Au2InGa2 [P63/mmc], (0001) top surface, current in that plane and perpendicular to [11-20], single crystal with fully diffuse surfaces / r2SCAN + a Boltzmann size-effect model (remark: not checked against measurements; its bulk resistivity comes from a calculation that missed its lab check) / resistivity at 295 K for a film thickness of 5 nm: 18.3 μΩ·cm / resistivity at 295 K for a film thickness of 10 nm: 13.9 μΩ·cm / resistivity at 295 K for a film thickness of 20 nm: 11.6 μΩ·cm
MgAlSi [Pnma], (001) top surface, current in that plane and perpendicular to [010], single crystal with fully diffuse surfaces / r2SCAN + a Boltzmann size-effect model (remark: not checked against measurements; its bulk resistivity comes from a calculation that missed its lab check) / resistivity at 295 K for a film thickness of 5 nm: 89.2 μΩ·cm / resistivity at 295 K for a film thickness of 10 nm: 64.1 μΩ·cm / resistivity at 295 K for a film thickness of 20 nm: 49.9 μΩ·cm